DFT results

BaZnPtTe3 [Pnma, No. 62] by DFT (r2SCAN) → volume 33.0 Å³ per atom
ThFe2B2 [I4/mmm], no spin by DFT (r2SCAN) → volume 12.9 Å³ per atom
Sr3GaO2 [C2/m, No. 12] by DFT (r2SCAN) → volume 22.7 Å³ per atom
SrSn2Sb2As4 [P-3m1, No. 164] by DFT (PBEsol) → volume 26.1 Å³ per atom
WRuIr2Pt [Cm] by DFT (r2SCAN) → volume 14.5 Å³ per atom
Mg4HfN4 [C2/c, No. 15] by DFT (r2SCAN) → volume 12.3 Å³ per atom
Pd2SeS [P4_2/m, No. 84] by r²SCAN+rVV10 → volume 18.4 Å³ per atom
Cu5AlO4 [P-3m1, No. 164] by DFT (r2SCAN) → volume 11.3 Å³ per atom
Fe2Rh3Si [R-3m, No. 166] by DFT (r2SCAN) → volume 13.4 Å³ per atom
FeCoGe2 [R3m, No. 160] by DFT (r2SCAN) → volume 15.3 Å³ per atom
Si3B4 [P-1, No. 2] by DFT (r2SCAN) → volume 12.5 Å³ per atom
SrBC2 [P2_1/c, No. 14] by r²SCAN+rVV10 → volume 13.6 Å³ per atom
TiVMn2 [Fm-3m, No. 225] by DFT (r2SCAN) → volume 13.1 Å³ per atom
Mn2FeP [Pmmm, No. 47] by DFT (r2SCAN) → volume 12.4 Å³ per atom
V2NiSn6 [I4/mcm, No. 140] by DFT (r2SCAN) → volume 20.4 Å³ per atom
Be2AlF7 [R-3, No. 148] by DFT (r2SCAN) → volume 12.6 Å³ per atom
Ba3MoOSe4 [P4/mmm, No. 123] by DFT (r2SCAN) → volume 25.8 Å³ per atom
CuZr2O5 [C2, No. 5] by DFT (r2SCAN) → volume 11.5 Å³ per atom
Mo5B3 [I4/mcm] by DFT (r2SCAN) → volume 11.7 Å³ per atom
Cu2Ru2O5 [P1, No. 1] by DFT (r2SCAN) → volume 11.0 Å³ per atom
Ti5NiN [P4/mmm, No. 123] by DFT (r2SCAN) → volume 14.8 Å³ per atom
Ti2Co3CuGa2 [P4/nmm, No. 129] by DFT (PBEsol) → volume 12.2 Å³ per atom
La3Ru7 [R-3m, No. 166] by DFT (r2SCAN) → volume 22.5 Å³ per atom
MnAu6Zn [Cm, No. 8] by DFT (r2SCAN) → volume 16.8 Å³ per atom